First-principles data

Tl₂SrSe₂ in R3̄m was studied in DFT (r2SCAN), where its ΔE_f equals -1.22 eV atom⁻¹.

Pb2YSbO6 in P2/c was studied in DFT (r2SCAN), where its ΔE_f equals -2.06 eV atom⁻¹.